Relaxed structures from a DFT study of the etch step (*N)Si(OH)3 + H2O(g) + H2O(g) → *NH + H2O(g) + Si(OH)4(g) (H2O breaking the last Si-N back bond, with a second H2O as the proton's relay; once the site has reacted with 2 H2O; the site also has a dative bond to *NH2) on β-Si3N4(10-10) with 4.5 NH2 and 4.5 NH per nm²

They can include metastable forms, forms that only their symmetry keeps from distorting, and reference structures, such as a clean host or a free molecule. Many lattices were held, and may come from another functional. Learned potentials proposed many of the starting structures, and made any amorphous part.

A slab (33 H, 53 N, 3 O and 36 Si atoms), relaxed in r2SCAN+rVV10 with the first 48 atoms held:
125
Lattice="11.5584 0 0 -1.5723 11.451 0 0 0 27.5" pbc="T T F"
H 10.957 0.417 6
H 8.768 2.325 6
H 6.58 4.234 6
H 4.391 6.142 6
H 2.203 8.051 6
H 0.014 9.96 6
H 4.838 0.961 7.159
H 2.649 2.869 7.159
H 0.461 4.778 7.159
H 9.831 6.686 7.159
H 7.642 8.595 7.159
H 5.454 10.504 7.159
Si 10.872 0.317 7.477
Si 8.683 2.225 7.477
Si 6.495 4.134 7.477
Si 4.306 6.042 7.477
Si 2.118 7.951 7.477
Si -0.071 9.859 7.477
N 5.232 0.477 7.955
N 9.247 0.663 7.975
N 3.044 2.386 7.955
N 7.058 2.571 7.975
N 0.855 4.294 7.955
N 4.87 4.48 7.975
N 10.225 6.203 7.955
N 2.681 6.388 7.975
N 8.037 8.111 7.955
N 0.493 8.297 7.975
N 5.848 10.02 7.955
N 9.863 10.205 7.975
N 0.355 1.511 8.179
N 9.725 3.42 8.179
N 7.536 5.328 8.179
N 5.348 7.237 8.179
N 3.159 9.145 8.179
N 0.971 11.054 8.179
Si 1.998 1.187 8.629
Si -0.191 3.095 8.629
Si 9.18 5.003 8.629
Si 6.991 6.912 8.629
Si 4.803 8.82 8.629
Si 2.614 10.729 8.629
Si 6.138 1.516 8.997
Si 3.95 3.425 8.997
Si 1.761 5.333 8.997
Si -0.427 7.242 8.997
Si 8.943 9.15 8.997
Si 6.754 11.059 8.997
N 7.261 0.609 9.933
N 5.077 2.516 9.928
N 2.87 4.404 9.948
N 0.69 6.323 9.944
N 10.052 8.231 9.939
N 7.865 10.146 9.942
N 2.09 1.231 10.37
N -0.077 3.18 10.355
N 9.295 5.089 10.362
N 7.105 6.994 10.364
N 4.927 8.9 10.353
N 2.731 10.835 10.383
Si 1.048 2.266 11.307
Si 10.426 4.179 11.31
Si 8.231 6.085 11.317
Si 6.037 7.985 11.326
Si 3.897 9.925 11.309
Si 3.26 0.386 11.368
Si 7.402 0.771 11.65
Si 5.229 2.685 11.639
Si 3.012 4.555 11.668
Si 0.825 6.467 11.672
Si 10.182 8.358 11.663
Si 7.989 10.288 11.659
N 9.025 0.419 12.149
N 6.868 2.359 12.08
N 4.654 4.239 12.134
N 2.467 6.138 12.131
N 9.646 9.959 12.088
N 0.222 7.999 12.175
H 0.897 8.765 12.158
N 4.201 1.493 12.283
N 1.97 3.338 12.286
N -0.229 5.26 12.291
N 9.127 7.17 12.307
N 6.955 9.076 12.298
N 4.807 11.015 12.278
N 0.128 1.268 12.389
N 9.546 3.168 12.412
N 7.358 5.064 12.416
N 5.17 6.947 12.42
N 3.15 8.892 12.452
N 0.814 11.025 12.637
Si -0.882 11.144 12.761
Si 10.073 1.587 12.871
Si 7.91 3.485 12.859
Si 5.723 5.381 12.874
Si 3.528 7.293 12.864
H 3.723 1.786 13.127
H 9.481 6.732 13.149
H 5.175 10.56 13.104
H -0.019 4.916 13.218
H 7.263 8.666 13.171
H 1.975 3.134 13.278
H 2.905 9.441 13.281
H 4.897 0.084 13.716
Si 1.191 11.033 14.421
O 2.891 11 14.404
N -0.794 10.893 14.514
N 10.082 1.326 14.584
N 7.808 3.163 14.553
N 5.617 5.108 14.581
N 3.323 7.057 14.57
H -1.043 9.96 14.825
H 6.883 3.366 14.925
H 4.707 5.387 14.944
H 2.362 7.007 14.888
H 9.156 1.413 14.993
H 0.236 0.111 15.055
O 2.579 1.116 15.095
H 10.687 1.979 15.076
H 8.49 3.651 15.122
H 6.326 5.594 15.12
H 3.856 7.655 15.191
O 1.134 9.618 15.319
H 3.427 1.432 15.422
H 2.032 9.317 15.491

A slab (37 H, 53 N, 5 O and 36 Si atoms), relaxed in r2SCAN+rVV10 with the first 48 atoms held:
131
Lattice="11.5584 0 0 -1.5723 11.451 0 0 0 27.5" pbc="T T F"
H 10.957 0.417 6
H 8.768 2.325 6
H 6.58 4.234 6
H 4.391 6.142 6
H 2.203 8.051 6
H 0.014 9.96 6
H 4.838 0.961 7.159
H 2.649 2.869 7.159
H 0.461 4.778 7.159
H 9.831 6.686 7.159
H 7.642 8.595 7.159
H 5.454 10.504 7.159
Si 10.872 0.317 7.477
Si 8.683 2.225 7.477
Si 6.495 4.134 7.477
Si 4.306 6.042 7.477
Si 2.118 7.951 7.477
Si -0.071 9.859 7.477
N 5.232 0.477 7.955
N 9.247 0.663 7.975
N 3.044 2.386 7.955
N 7.058 2.571 7.975
N 0.855 4.294 7.955
N 4.87 4.48 7.975
N 10.225 6.203 7.955
N 2.681 6.388 7.975
N 8.037 8.111 7.955
N 0.493 8.297 7.975
N 5.848 10.02 7.955
N 9.863 10.205 7.975
N 0.355 1.511 8.179
N 9.725 3.42 8.179
N 7.536 5.328 8.179
N 5.348 7.237 8.179
N 3.159 9.145 8.179
N 0.971 11.054 8.179
Si 1.998 1.187 8.629
Si -0.191 3.095 8.629
Si 9.18 5.003 8.629
Si 6.991 6.912 8.629
Si 4.803 8.82 8.629
Si 2.614 10.729 8.629
Si 6.138 1.516 8.997
Si 3.95 3.425 8.997
Si 1.761 5.333 8.997
Si -0.427 7.242 8.997
Si 8.943 9.15 8.997
Si 6.754 11.059 8.997
N 7.263 0.613 9.931
N 5.074 2.518 9.936
N 2.873 4.409 9.946
N 0.691 6.329 9.943
N 10.055 8.23 9.935
N 7.861 10.137 9.939
N 4.918 8.903 10.345
N 2.101 1.226 10.383
N -0.064 3.184 10.36
N 9.305 5.092 10.362
N 7.119 7.011 10.358
N 2.705 10.809 10.381
Si 1.058 2.27 11.317
Si 10.434 4.185 11.314
Si 8.238 6.096 11.31
Si 6.037 7.99 11.314
Si 3.883 9.92 11.305
Si 3.259 0.372 11.389
Si 7.401 0.756 11.644
Si 5.231 2.673 11.651
Si 3.016 4.551 11.671
Si 0.83 6.454 11.672
Si 10.181 8.357 11.652
Si 7.988 10.276 11.654
H 0.919 8.75 12.021
N 9.022 0.405 12.146
N 6.871 2.344 12.114
N 4.658 4.231 12.143
N 2.469 6.134 12.12
N 9.654 9.962 12.055
N 0.232 8.006 12.175
N 4.227 1.465 12.278
N 1.977 3.335 12.305
N -0.214 5.25 12.31
N 9.154 7.159 12.296
N 6.955 9.073 12.278
N 4.806 11.001 12.292
N 0.121 1.275 12.397
N 9.543 3.162 12.405
N 7.351 5.069 12.387
N 5.165 6.948 12.384
N 3.13 8.874 12.425
N 0.804 11.028 12.676
Si -0.897 11.148 12.758
Si 10.06 1.58 12.863
Si 7.916 3.507 12.851
Si 5.719 5.397 12.85
Si 3.532 7.284 12.868
H 5.238 10.45 13.032
H 0.152 4.796 13.138
H 4.436 1.135 13.211
H 2.282 2.917 13.177
H 9.437 6.757 13.179
H 6.846 8.97 13.281
H 2.862 9.395 13.258
H 6.473 0.623 14.081
H 0.534 8.63 14.161
N -0.905 10.814 14.498
Si 1.105 10.772 14.458
N 9.99 1.304 14.566
N 7.774 3.31 14.579
N 5.644 5.184 14.572
N 3.38 7.063 14.573
O 2.803 10.768 14.572
O 1.037 9.14 14.819
H -1.344 9.942 14.766
H 4.87 0.078 14.915
H 6.98 1.802 14.944
H 6.991 3.884 14.918
H 4.689 5.276 14.912
H 2.474 7.35 14.936
H 4.353 9.69 14.895
O 6.551 0.9 15.011
H 9.076 1.109 14.956
O 5.301 9.494 15.031
H 0.253 0.1 15.059
H 8.611 3.535 15.101
H 6.18 5.898 15.062
H 4.083 7.56 15.113
H 10.471 1.97 15.16
H 5.607 10.321 15.43
O 2.465 0.647 15.475
H 3.28 1.006 15.836

A slab (37 H, 53 N, 5 O and 36 Si atoms), relaxed in r2SCAN+rVV10 with the first 48 atoms held:
131
Lattice="11.5584 0 0 -1.5723 11.451 0 0 0 27.5" pbc="T T F"
H 10.957 0.417 6
H 8.768 2.325 6
H 6.58 4.234 6
H 4.391 6.142 6
H 2.203 8.051 6
H 0.014 9.96 6
H 4.838 0.961 7.159
H 2.649 2.869 7.159
H 0.461 4.778 7.159
H 9.831 6.686 7.159
H 7.642 8.595 7.159
H 5.454 10.504 7.159
Si 10.872 0.317 7.477
Si 8.683 2.225 7.477
Si 6.495 4.134 7.477
Si 4.306 6.042 7.477
Si 2.118 7.951 7.477
Si -0.071 9.859 7.477
N 5.232 0.477 7.955
N 9.247 0.663 7.975
N 3.044 2.386 7.955
N 7.058 2.571 7.975
N 0.855 4.294 7.955
N 4.87 4.48 7.975
N 10.225 6.203 7.955
N 2.681 6.388 7.975
N 8.037 8.111 7.955
N 0.493 8.297 7.975
N 5.848 10.02 7.955
N 9.863 10.205 7.975
N 0.355 1.511 8.179
N 9.725 3.42 8.179
N 7.536 5.328 8.179
N 5.348 7.237 8.179
N 3.159 9.145 8.179
N 0.971 11.054 8.179
Si 1.998 1.187 8.629
Si -0.191 3.095 8.629
Si 9.18 5.003 8.629
Si 6.991 6.912 8.629
Si 4.803 8.82 8.629
Si 2.614 10.729 8.629
Si 6.138 1.516 8.997
Si 3.95 3.425 8.997
Si 1.761 5.333 8.997
Si -0.427 7.242 8.997
Si 8.943 9.15 8.997
Si 6.754 11.059 8.997
N 7.271 0.614 9.934
N 5.071 2.514 9.938
N 2.872 4.41 9.947
N 0.685 6.327 9.943
N 10.05 8.231 9.948
N 7.865 10.141 9.95
N 2.116 1.276 10.34
N -0.078 3.175 10.363
N 9.289 5.076 10.367
N 7.099 6.982 10.366
N 4.926 8.903 10.36
N 2.758 10.823 10.359
Si 3.208 0.311 11.334
Si 1.058 2.248 11.297
Si 10.415 4.163 11.315
Si 8.208 6.056 11.32
Si 6.014 7.957 11.32
Si 3.882 9.925 11.312
Si 7.389 0.756 11.649
Si 5.178 2.63 11.659
Si 2.994 4.531 11.672
Si 0.802 6.444 11.67
Si 10.139 8.326 11.679
Si 7.974 10.254 11.673
H 0.776 8.807 11.967
N 6.829 2.32 12.104
N 2.436 6.112 12.119
N 9.008 0.385 12.171
N 4.623 4.196 12.17
N 0.2 7.982 12.195
N 9.597 9.909 12.161
N 4.159 1.416 12.255
N 1.935 3.332 12.311
N -0.246 5.24 12.319
N 9.106 7.124 12.325
N 6.917 9.054 12.297
N 4.81 10.991 12.331
N 0.142 1.217 12.368
N 9.527 3.128 12.406
N 7.329 5.023 12.401
N 5.134 6.921 12.399
N 0.767 10.786 12.368
N 3.165 8.875 12.475
Si -0.802 11.084 12.684
Si 10.085 1.551 12.836
Si 7.886 3.45 12.858
Si 5.696 5.358 12.87
Si 3.493 7.25 12.875
H 5.416 10.376 12.878
H 2.453 9.356 13.023
H 0.187 4.74 13.088
H 9.527 6.635 13.108
H 2.235 2.919 13.186
H 7.112 8.724 13.234
H 4.008 1.35 13.253
H 5.822 0.361 13.895
H 0.793 8.819 14.09
H 4.435 9.324 14.326
N 10.103 1.326 14.577
N 7.726 3.144 14.567
N 5.641 5.137 14.59
N 3.279 6.948 14.559
N -0.98 10.872 14.552
H 10.015 10.029 14.682
O 5.722 0.669 14.836
H 2.316 6.814 14.839
H 11.493 0.183 14.856
H 6.304 1.449 14.894
H 6.885 3.633 14.9
H 4.706 5.338 14.941
H 9.181 1.193 14.98
O 1.037 9.128 14.984
H 10.531 2.106 15.069
H 8.502 3.468 15.133
H 6.267 5.773 15.078
O 4.988 9.414 15.118
O 3.015 0.478 15.188
H 3.998 0.517 15.213
H 3.717 7.598 15.205
H 4.84 10.343 15.361
Si 0.561 10.615 15.434
O 0.22 10.528 17.027
H 0.074 9.648 17.378

A slab (37 H, 53 N, 5 O and 36 Si atoms), relaxed in r2SCAN+rVV10 with the first 48 atoms held:
131
Lattice="11.5584 0 0 -1.5723 11.451 0 0 0 27.5" pbc="T T F"
H 10.957 0.417 6
H 8.768 2.325 6
H 6.58 4.234 6
H 4.391 6.142 6
H 2.203 8.051 6
H 0.014 9.96 6
H 4.838 0.961 7.159
H 2.649 2.869 7.159
H 0.461 4.778 7.159
H 9.831 6.686 7.159
H 7.642 8.595 7.159
H 5.454 10.504 7.159
Si 10.872 0.317 7.477
Si 8.683 2.225 7.477
Si 6.495 4.134 7.477
Si 4.306 6.042 7.477
Si 2.118 7.951 7.477
Si -0.071 9.859 7.477
N 5.232 0.477 7.955
N 9.247 0.663 7.975
N 3.044 2.386 7.955
N 7.058 2.571 7.975
N 0.855 4.294 7.955
N 4.87 4.48 7.975
N 10.225 6.203 7.955
N 2.681 6.388 7.975
N 8.037 8.111 7.955
N 0.493 8.297 7.975
N 5.848 10.02 7.955
N 9.863 10.205 7.975
N 0.355 1.511 8.179
N 9.725 3.42 8.179
N 7.536 5.328 8.179
N 5.348 7.237 8.179
N 3.159 9.145 8.179
N 0.971 11.054 8.179
Si 1.998 1.187 8.629
Si -0.191 3.095 8.629
Si 9.18 5.003 8.629
Si 6.991 6.912 8.629
Si 4.803 8.82 8.629
Si 2.614 10.729 8.629
Si 6.138 1.516 8.997
Si 3.95 3.425 8.997
Si 1.761 5.333 8.997
Si -0.427 7.242 8.997
Si 8.943 9.15 8.997
Si 6.754 11.059 8.997
N 7.268 0.613 9.942
N 5.069 2.511 9.942
N 0.689 6.328 9.947
N 10.046 8.225 9.945
N 7.864 10.143 9.944
N 2.87 4.412 9.95
N 2.118 1.271 10.343
N -0.074 3.173 10.36
N 9.292 5.079 10.364
N 7.099 6.98 10.366
N 4.943 8.908 10.357
N 2.754 10.829 10.357
Si 3.2 0.303 11.343
Si 1.052 2.236 11.296
Si 10.413 4.155 11.308
Si 8.2 6.044 11.315
Si 6.014 7.951 11.317
Si 3.875 9.917 11.293
Si 7.375 0.743 11.667
Si 5.174 2.62 11.667
Si 2.983 4.521 11.678
Si 0.794 6.435 11.678
Si 10.126 8.312 11.674
Si 7.971 10.254 11.664
H 0.742 8.793 11.96
N 6.816 2.304 12.134
N 9.588 9.895 12.14
N 9.001 0.375 12.173
N 4.611 4.186 12.166
N 2.423 6.095 12.156
N 0.178 7.966 12.202
N 4.167 1.394 12.268
N 1.927 3.318 12.312
N -0.258 5.232 12.322
N 9.086 7.116 12.335
N 6.925 9.039 12.315
N 4.827 10.941 12.334
N 0.134 1.198 12.356
N 9.519 3.118 12.377
N 7.316 5.012 12.385
N 5.125 6.915 12.389
N 3.094 8.85 12.384
N 0.759 10.778 12.382
Si -0.818 11.065 12.692
Si 10.081 1.548 12.828
H 2.305 9.316 12.832
H 5.476 10.29 12.795
Si 7.885 3.443 12.856
Si 5.687 5.344 12.864
Si 3.487 7.264 12.854
H 0.178 4.728 13.087
H 9.55 6.602 13.078
H 7.35 8.548 13.095
H 2.226 2.904 13.187
H 4.052 1.31 13.27
H 4.088 11.079 13.953
H 0.773 8.891 14.215
N -1.1 10.823 14.535
N 10.128 1.341 14.571
N 7.838 3.156 14.557
N 5.632 5.099 14.573
N 3.326 7.042 14.563
H 3.263 9.973 14.595
H 9.916 9.962 14.623
H 11.322 0.127 14.801
O 3.659 10.828 14.822
H 6.918 3.35 14.947
H 2.382 7.002 14.926
H 9.198 1.357 14.982
H 10.645 2.095 15.018
H 4.722 5.331 14.962
H 3.809 0.212 15.093
H 8.518 3.682 15.095
H 6.334 5.616 15.092
O 0.996 9.205 15.11
H 3.893 7.627 15.166
O 2.88 0.476 15.328
Si 0.352 10.652 15.55
H 2.354 9.13 16.908
H 3.184 10.403 16.928
O -0.252 10.569 17.052
O 2.566 9.888 17.465
H 0.444 10.53 17.721

A slab (37 H, 53 N, 5 O and 36 Si atoms), relaxed in r2SCAN+rVV10 with the first 48 atoms held:
131
Lattice="11.5584 0 0 -1.5723 11.451 0 0 0 27.5" pbc="T T F"
H 10.957 0.417 6
H 8.768 2.325 6
H 6.58 4.234 6
H 4.391 6.142 6
H 2.203 8.051 6
H 0.014 9.96 6
H 4.838 0.961 7.159
H 2.649 2.869 7.159
H 0.461 4.778 7.159
H 9.831 6.686 7.159
H 7.642 8.595 7.159
H 5.454 10.504 7.159
Si 10.872 0.317 7.477
Si 8.683 2.225 7.477
Si 6.495 4.134 7.477
Si 4.306 6.042 7.477
Si 2.118 7.951 7.477
Si -0.071 9.859 7.477
N 5.232 0.477 7.955
N 9.247 0.663 7.975
N 3.044 2.386 7.955
N 7.058 2.571 7.975
N 0.855 4.294 7.955
N 4.87 4.48 7.975
N 10.225 6.203 7.955
N 2.681 6.388 7.975
N 8.037 8.111 7.955
N 0.493 8.297 7.975
N 5.848 10.02 7.955
N 9.863 10.205 7.975
N 0.355 1.511 8.179
N 9.725 3.42 8.179
N 7.536 5.328 8.179
N 5.348 7.237 8.179
N 3.159 9.145 8.179
N 0.971 11.054 8.179
Si 1.998 1.187 8.629
Si -0.191 3.095 8.629
Si 9.18 5.003 8.629
Si 6.991 6.912 8.629
Si 4.803 8.82 8.629
Si 2.614 10.729 8.629
Si 6.138 1.516 8.997
Si 3.95 3.425 8.997
Si 1.761 5.333 8.997
Si -0.427 7.242 8.997
Si 8.943 9.15 8.997
Si 6.754 11.059 8.997
N 7.261 0.605 9.939
N 5.063 2.506 9.936
N 2.87 4.407 9.945
N 0.689 6.328 9.945
N 10.054 8.235 9.944
N 7.865 10.143 9.945
N 2.102 1.267 10.345
N -0.075 3.173 10.362
N 9.295 5.082 10.365
N 7.103 6.984 10.367
N 4.921 8.902 10.364
N 2.764 10.833 10.36
Si 3.266 0.397 11.284
Si 1.051 2.257 11.314
Si 10.415 4.162 11.315
Si 8.215 6.06 11.324
Si 6.021 7.961 11.326
Si 3.895 9.932 11.325
Si 7.389 0.756 11.662
Si 5.206 2.658 11.657
Si 3.01 4.534 11.67
Si 0.808 6.438 11.676
Si 10.156 8.341 11.67
Si 7.98 10.271 11.667
H 0.859 8.739 11.985
N 6.844 2.33 12.093
N 4.646 4.221 12.143
N 2.45 6.116 12.124
N 9.617 9.931 12.13
N 9.015 0.398 12.16
N 0.207 7.979 12.196
N 4.185 1.442 12.255
N 1.955 3.33 12.306
N -0.242 5.238 12.315
N 9.116 7.143 12.32
N 6.936 9.057 12.307
N 4.807 10.993 12.345
N 0.141 1.225 12.383
N 9.534 3.139 12.403
N 7.352 5.033 12.421
N 5.147 6.92 12.399
N 0.755 10.889 12.353
N 3.142 8.885 12.466
Si -0.864 11.107 12.786
Si 10.08 1.564 12.867
Si 7.894 3.449 12.869
Si 5.717 5.362 12.899
Si 3.511 7.265 12.858
H 5.374 10.394 12.945
H 0.144 4.76 13.122
H 9.522 6.662 13.114
H 7.305 8.601 13.134
H 1.288 10.529 13.14
H 2.21 2.932 13.204
H 4.114 1.345 13.263
H 2.813 9.354 13.308
H 5.723 0.486 14.174
N 7.784 3.066 14.532
H 0.812 9.031 14.454
N 10.134 1.298 14.583
N 5.63 5.151 14.596
N 3.281 7.029 14.555
N -0.906 10.785 14.562
H -1.302 9.859 14.72
H 2.347 6.755 14.828
O 5.467 1.043 14.931
H 6.873 2.783 14.881
O 1.391 9.628 14.946
H 9.911 11.415 14.923
H 9.22 1.412 15.012
H 4.806 5.562 15.023
O 2.379 1.053 15.062
H 10.77 1.94 15.051
H 6.457 5.364 15.134
H 8.276 3.624 15.216
H 3.6 7.759 15.179
H 3.188 1.5 15.34
H 5.019 0.457 15.576
Si 0.706 10.973 15.719
O 2.147 11.203 16.656
H 2.509 10.371 16.974
O -0.339 10.664 16.975
H 0.091 10.775 17.827

A slab (37 H, 53 N, 5 O and 36 Si atoms), relaxed in r2SCAN+rVV10 with the first 48 atoms held:
131
Lattice="11.5584 0 0 -1.5723 11.451 0 0 0 27.5" pbc="T T F"
H 10.957 0.417 6
H 8.768 2.325 6
H 6.58 4.234 6
H 4.391 6.142 6
H 2.203 8.051 6
H 0.014 9.96 6
H 4.838 0.961 7.159
H 2.649 2.869 7.159
H 0.461 4.778 7.159
H 9.831 6.686 7.159
H 7.642 8.595 7.159
H 5.454 10.504 7.159
Si 10.872 0.317 7.477
Si 8.683 2.225 7.477
Si 6.495 4.134 7.477
Si 4.306 6.042 7.477
Si 2.118 7.951 7.477
Si -0.071 9.859 7.477
N 5.232 0.477 7.955
N 9.247 0.663 7.975
N 3.044 2.386 7.955
N 7.058 2.571 7.975
N 0.855 4.294 7.955
N 4.87 4.48 7.975
N 10.225 6.203 7.955
N 2.681 6.388 7.975
N 8.037 8.111 7.955
N 0.493 8.297 7.975
N 5.848 10.02 7.955
N 9.863 10.205 7.975
N 0.355 1.511 8.179
N 9.725 3.42 8.179
N 7.536 5.328 8.179
N 5.348 7.237 8.179
N 3.159 9.145 8.179
N 0.971 11.054 8.179
Si 1.998 1.187 8.629
Si -0.191 3.095 8.629
Si 9.18 5.003 8.629
Si 6.991 6.912 8.629
Si 4.803 8.82 8.629
Si 2.614 10.729 8.629
Si 6.138 1.516 8.997
Si 3.95 3.425 8.997
Si 1.761 5.333 8.997
Si -0.427 7.242 8.997
Si 8.943 9.15 8.997
Si 6.754 11.059 8.997
N 7.261 0.606 9.94
N 5.063 2.505 9.937
N 2.87 4.408 9.947
N 0.69 6.329 9.947
N 10.054 8.234 9.942
N 7.865 10.143 9.944
N 2.102 1.267 10.345
N -0.074 3.172 10.361
N 9.297 5.083 10.365
N 7.106 6.984 10.367
N 4.923 8.901 10.364
N 2.765 10.833 10.359
Si 3.264 0.394 11.283
Si 1.05 2.256 11.314
Si 10.416 4.161 11.315
Si 8.217 6.059 11.323
Si 6.024 7.961 11.325
Si 3.893 9.928 11.325
Si 7.387 0.754 11.664
Si 5.202 2.654 11.659
Si 3.006 4.536 11.673
Si 0.809 6.439 11.678
Si 10.153 8.34 11.668
Si 7.977 10.271 11.666
H 0.857 8.737 11.967
N 6.841 2.328 12.1
N 4.641 4.216 12.143
N 2.45 6.121 12.132
N 9.613 9.929 12.124
N 9.013 0.397 12.162
N 0.205 7.981 12.196
N 4.182 1.438 12.258
N 1.951 3.331 12.305
N -0.244 5.24 12.316
N 9.115 7.143 12.323
N 6.936 9.055 12.31
N 0.748 10.884 12.344
N 4.806 10.99 12.345
N 0.143 1.223 12.384
N 9.536 3.137 12.4
N 7.353 5.03 12.418
N 5.157 6.914 12.398
N 3.136 8.876 12.457
Si -0.869 11.101 12.786
Si 10.081 1.562 12.868
Si 7.897 3.447 12.869
Si 5.718 5.352 12.89
Si 3.525 7.262 12.862
H 5.37 10.394 12.95
H 0.132 4.772 13.132
H 9.539 6.652 13.103
H 7.329 8.589 13.12
H 1.282 10.494 13.115
H 2.183 2.954 13.217
H 4.087 1.352 13.264
H 2.811 9.339 13.304
H 5.714 0.497 14.18
H 0.692 8.942 14.311
N 7.806 3.067 14.536
N 10.137 1.298 14.582
N 5.634 5.102 14.581
N 3.363 7.039 14.57
N -0.923 10.758 14.558
H 10.188 9.853 14.702
H 6.883 2.852 14.899
H 2.422 7.171 14.926
O 1.295 9.456 14.867
H 9.933 11.419 14.935
O 5.442 0.996 14.971
H 9.223 1.414 15.013
H 4.759 5.379 15.013
O 2.448 0.913 15.077
H 10.774 1.938 15.05
H 6.418 5.41 15.138
H 3.984 7.611 15.133
H 8.319 3.636 15.197
H 3.3 1.304 15.31
H 5.054 0.34 15.588
Si 0.716 10.821 15.69
O 2.193 10.937 16.59
H 2.531 10.071 16.834
O -0.314 10.531 16.96
H 0.141 10.591 17.804

A slab (37 H, 53 N, 5 O and 36 Si atoms), relaxed in r2SCAN+rVV10 with the first 48 atoms held:
131
Lattice="11.5584 0 0 -1.5723 11.451 0 0 0 27.5" pbc="T T F"
H 10.957 0.417 6
H 8.768 2.325 6
H 6.58 4.234 6
H 4.391 6.142 6
H 2.203 8.051 6
H 0.014 9.96 6
H 4.838 0.961 7.159
H 2.649 2.869 7.159
H 0.461 4.778 7.159
H 9.831 6.686 7.159
H 7.642 8.595 7.159
H 5.454 10.504 7.159
Si 10.872 0.317 7.477
Si 8.683 2.225 7.477
Si 6.495 4.134 7.477
Si 4.306 6.042 7.477
Si 2.118 7.951 7.477
Si -0.071 9.859 7.477
N 5.232 0.477 7.955
N 9.247 0.663 7.975
N 3.044 2.386 7.955
N 7.058 2.571 7.975
N 0.855 4.294 7.955
N 4.87 4.48 7.975
N 10.225 6.203 7.955
N 2.681 6.388 7.975
N 8.037 8.111 7.955
N 0.493 8.297 7.975
N 5.848 10.02 7.955
N 9.863 10.205 7.975
N 0.355 1.511 8.179
N 9.725 3.42 8.179
N 7.536 5.328 8.179
N 5.348 7.237 8.179
N 3.159 9.145 8.179
N 0.971 11.054 8.179
Si 1.998 1.187 8.629
Si -0.191 3.095 8.629
Si 9.18 5.003 8.629
Si 6.991 6.912 8.629
Si 4.803 8.82 8.629
Si 2.614 10.729 8.629
Si 6.138 1.516 8.997
Si 3.95 3.425 8.997
Si 1.761 5.333 8.997
Si -0.427 7.242 8.997
Si 8.943 9.15 8.997
Si 6.754 11.059 8.997
N 7.261 0.611 9.924
N 5.065 2.509 9.938
N 2.875 4.41 9.944
N 0.686 6.319 9.941
N 10.05 8.234 9.945
N 7.866 10.142 9.939
N 2.102 1.256 10.359
N -0.079 3.162 10.366
N 9.294 5.077 10.367
N 7.108 6.991 10.367
N 4.926 8.91 10.363
N 2.75 10.831 10.366
Si 3.265 0.394 11.315
Si 1.047 2.25 11.327
Si 10.424 4.165 11.321
Si 8.233 6.078 11.322
Si 6.036 7.981 11.323
Si 3.893 9.936 11.321
Si 7.408 0.771 11.631
Si 5.221 2.666 11.653
Si 3.012 4.551 11.665
Si 0.816 6.456 11.67
Si 10.177 8.363 11.676
Si 8.004 10.284 11.656
N 9.029 0.418 12.105
N 6.866 2.347 12.085
N 2.465 6.138 12.112
H 0.888 8.755 12.08
N 9.636 9.955 12.131
N 4.65 4.225 12.151
N 0.22 7.988 12.169
N 4.223 1.44 12.268
N 1.969 3.337 12.293
N -0.231 5.249 12.299
N 9.122 7.166 12.314
N 6.948 9.079 12.307
N 4.839 10.998 12.323
N 0.154 1.242 12.433
N 9.548 3.146 12.433
N 7.355 5.053 12.418
N 5.162 6.942 12.406
N 3.151 8.905 12.476
N 0.781 10.947 12.459
Si 10.081 1.553 12.868
Si 7.911 3.476 12.867
Si 5.717 5.381 12.867
Si 3.519 7.286 12.862
H 5.445 10.368 12.859
Si -0.86 11.101 12.873
H 7.338 8.615 13.12
H 2.2 2.991 13.215
H 0.051 4.856 13.188
H 9.478 6.737 13.161
H 4.23 1.29 13.27
H 2.918 9.398 13.339
H 1.32 10.605 13.253
H 6.08 0.426 13.908
N 9.975 1.199 14.553
N 7.733 3.185 14.574
N 5.633 5.161 14.588
N 3.291 7.045 14.562
N -0.869 10.724 14.572
O 5.944 0.791 14.814
H 2.307 7.085 14.82
H 9.042 1.204 14.947
H 6.533 1.568 14.874
H 6.919 3.703 14.923
H 4.692 5.339 14.936
H 9.748 10.75 14.952
H 8.541 3.438 15.131
H 6.248 5.798 15.087
O 2.527 10.387 15.071
H -0.314 11.357 15.145
H 10.606 1.691 15.174
H 3.791 7.692 15.165
H -0.014 9.17 15.202
H 3.17 11.12 15.22
O 0.648 8.681 15.755
Si 1.774 9.692 16.336
O 1.192 10.95 17.21
H 2.584 7.863 17.307
O 2.77 8.804 17.285
H 0.976 10.767 18.127
